Calculated properties

Compound	Symmetry	System	Theory	Remark	Result
tetragonal Rh2NiTi3	No. 123	-	HSE	-	formation energy per atom -0.70 eV/atom
monoclinic BiIn2SbS2	No. 8	-3% uniaxial strain along [010], other dimensions held	rVV10	without LO-TO splitting	ω_max(Γ) 254 cm^-1